- CuMn(CO3)2 (C2/m, #12): spin-polarised G0W0@HSE06 (with r2SCAN+U's spin-orbit coupling added) splitting of the conduction edge between the spins by G0W0 from HSE06 with spin-orbit coupling 2.47 eV, band gap by G0W0 from HSE06 with spin-orbit coupling 4.16 eV, margin from the conduction edge up to the lowest empty d level by G0W0 from HSE06 with spin-orbit coupling 0.00 eV
- Cu2NiO4 (C2/c): spin-polarised G0W0@HSE06 (with r2SCAN+U's spin-orbit coupling added) splitting of the conduction edge between the spins by G0W0 from HSE06 with spin-orbit coupling 0.00 eV, band gap by G0W0 from HSE06 with spin-orbit coupling 1.77 eV, margin from the conduction edge up to the lowest empty d level by G0W0 from HSE06 with spin-orbit coupling 0.00 eV